Task: estimate the detailed balance with unit sticking on r²SCAN+rVV10//rev-vdW-DF2 result for Ir(EtCp)(cod) adsorbed on Ir(211) (cod: 1,5-cyclooctadiene) (remark: the same calculation in rev-vdW-DF2 missed its lab check on binding energies).
Answer: log10 of the desorption rate constant in s⁻¹ at 200 °C -34.9, log10 of the desorption rate constant in s⁻¹ at 300 °C -25.3 and log10 of the desorption rate constant in s⁻¹ at 400 °C -18.5